First-principles data

Q: What does DFT-LDA give for Sr2HfRuO6 in C2/m?
A: The magnetic moment per atom is 0.20 Bohr magnetons per atom.

Task: estimate the GGA-PBE result for MgCdCu<sub>2</sub>O<sub>4</sub> in Pm, #6.
Answer: magnetic moment per atom 0.25 Bohr magnetons per atom

Task: estimate the GGA-PBE result for LuCr<sub>4</sub>Ge<sub>2</sub> in P4<sub>2</sub>/mnm, #136.
Answer: magnetic moment per atom 0.00 Bohr magnetons per atom

Q: What does PBE+U give for K6MnO4 in P63mc (spins alternating (0001) planes)?
A: The magnetic moment per atom is 0.00 Bohr magnetons per atom.

Task: estimate the DFT-LDA result for Fe<sub>2</sub>Co<sub>5</sub> in I4/mmm, #139 (ε<sub>biax</sub> = -0.5% in the (001) plane) (remark: doubtful).
Answer: magnetic moment per atom 0.29 Bohr magnetons per atom

Task: estimate the GGA-PBEsol result for PtNiCu<sub>3</sub> in R3m, #160.
Answer: magnetic moment per atom 0.09 Bohr magnetons per atom

Q: What does DFT-LDA give for Cr<sub>2</sub>Cu<sub>2</sub>C in P4/mmm, #123 (remark: not the ground state; doubtful)?
A: The magnetic moment per atom is 0.40 Bohr magnetons per atom.

Task: estimate the LDA (VWN) result for a 2D sheet of CoBi<sub>2</sub>Te<sub>4</sub>.
Answer: magnetic moment per atom 0.14 Bohr magnetons per atom

Q: What does HSE give for BaMnO<sub>3</sub> in R3m, #160 (ε<sub>biax</sub> = +3% in the (0001) plane)?
A: The magnetic moment per atom is 0.20 Bohr magnetons per atom.

Q: What does GGA-PBE give for MnTi<sub>2</sub>O<sub>4</sub> in I-4m2, #119 (fixed MnCr<sub>2</sub>O<sub>4</sub> cell)?
A: The magnetic moment per atom is 0.10 Bohr magnetons per atom.

Task: estimate the GGA-PBE result for Cs<sub>2</sub>MnNiI<sub>6</sub> in P-3m1, #164 (-3.6% [1-100] uniaxial strain).
Answer: magnetic moment per atom 0.30 Bohr magnetons per atom

Q: What does TPSS give for MnTiO2Br2 in Pmm2?
A: The magnetic moment per atom is 0.83 Bohr magnetons per atom.

Task: estimate the GGA-PBE result for FeCoB<sub>2</sub> in Pmn2<sub>1</sub>, #31 (+3.6% shear deformation between [001] and [100]).
Answer: magnetic moment per atom 0.28 Bohr magnetons per atom

Task: estimate the GGA-PBE result for BaCa<sub>2</sub>MnAs<sub>3</sub> in Pnma, #62.
Answer: magnetic moment per atom 0.57 Bohr magnetons per atom

Q: What does GGA-PBEsol give for Ba<sub>2</sub>RuTaO<sub>6</sub> in P4/mmm, #123 (ε<sub>biax</sub> = +2.4% in the (001) plane)?
A: The magnetic moment per atom is 0.12 Bohr magnetons per atom.

Task: estimate the GGA-PBEsol result for Sr<sub>3</sub>ZrTiRuO<sub>9</sub> in P3m1, #156 (-0.8% [0001] uniaxial strain).
Answer: magnetic moment per atom 0.13 Bohr magnetons per atom

Task: estimate the GGA-PBEsol result for SrCo<sub>2</sub>O<sub>3</sub> in Cmmm, #65 (spin-polarized, FM).
Answer: magnetic moment per atom 0.57 Bohr magnetons per atom

Task: estimate the DFT-LDA result for TiVO<sub>4</sub> in I-4m2, #119 (ε<sub>biax</sub> = +3.6% in the (001) plane).
Answer: magnetic moment per atom 0.13 Bohr magnetons per atom

Q: What does r²SCAN give for FeB<sub>2</sub>SnO<sub>6</sub> in P-1, #2?
A: The magnetic moment per atom is 0.40 Bohr magnetons per atom.

Task: estimate the GGA-PBEsol result for a 2D sheet of FePS<sub>3</sub>.
Answer: magnetic moment per atom 0.72 Bohr magnetons per atom

Task: estimate the GGA-PBE result for MnNiP2S6 in C2 (+2.4% biaxial strain in the (001) plane).
Answer: magnetic moment per atom 0.30 Bohr magnetons per atom

As measured, unstrained PdCo (Fm-3m) has a saturation moment per atom of 1.16 μB (extrapolated to 0 K and infinite field, magnetic induction).
Task: estimate the GGA-PBEsol result for PdCo in R-3m, #166 (ε<sub>biax</sub> = -0.75% in the (0001) plane) (remark: not the ground state).
Answer: magnetic moment per atom 0.00 Bohr magnetons per atom

Task: estimate the r²SCAN result for Mn<sub>2</sub>FeCo in Pmmm, #47 (ε<sub>biax</sub> = +1.5% in the (001) plane).
Answer: magnetic moment per atom 1.71 Bohr magnetons per atom

Task: estimate the PBE+U result for Ca<sub>2</sub>Ni<sub>2</sub>Ta<sub>3</sub>O<sub>10</sub> in Fmm2, #42.
Answer: magnetic moment per atom 0.12 Bohr magnetons per atom

Q: What does GGA-PBE give for IrCoAl<sub>2</sub> in P4/mmm, #123 (+2.4% [100] uniaxial strain)?
A: The magnetic moment per atom is 0.06 Bohr magnetons per atom.

Task: estimate the revPBE result for Co4AgCu3 in I4/mmm (+2.4% uniaxial strain along [001]).
Answer: magnetic moment per atom 0.88 Bohr magnetons per atom

Task: estimate the PBE+U result for La<sub>4</sub>NiMn<sub>2</sub>O<sub>10</sub> in I4/mmm, #139.
Answer: magnetic moment per atom 0.59 Bohr magnetons per atom

Task: estimate the r²SCAN result for KCo<sub>2</sub>Nb<sub>3</sub>O<sub>10</sub> in P4/mmm, #123.
Answer: magnetic moment per atom 0.38 Bohr magnetons per atom

Q: What does DFT-LDA give for KCo2Se2 in I4/mmm (at 1.5 GPa)?
A: The magnetic moment per atom is 0.37 Bohr magnetons per atom.

Q: What does GGA-PBE give for Ni<sub>2</sub>RhCo in Fm-3m, #225?
A: The magnetic moment per atom is 0.93 Bohr magnetons per atom.

Task: estimate the GGA-PBEsol result for ZrCoNiSi<sub>2</sub> in I-4m2, #119.
Answer: magnetic moment per atom 0.11 Bohr magnetons per atom

Q: What does GGA-PBEsol give for Mn<sub>2</sub>HgSn in Pmmm, #47?
A: The magnetic moment per atom is 0.00 Bohr magnetons per atom.